DFT results

InGaAs2 in No. 33 was studied in r²SCAN, where its modulus of rigidity (G) equals 36 GPa and its Young's modulus equals 92 GPa. Within r²SCAN, RaMgGe in No. 129 is found to have a V/N of 30.5 Å³ per atom. YGe4 in No. 164 was studied in r²SCAN, where its modulus of rigidity (G) equals 50 GPa and its Young's modulus equals 122 GPa. Tl3ScIn2Se6 in No. 140 was studied in r2SCAN+rVV10, where its mass density equals 6.79 g/cm³, its decomposition energy ΔE_d (compound minus competing phases) equals 57 meV atom⁻¹ and its cohesive energy equals 3.60 eV/atom.